AgZn4 in No. 12
functional: vdW-DF3-opt2
DOS near EF (about ±0.2 eV): 0.272 states/eV per atom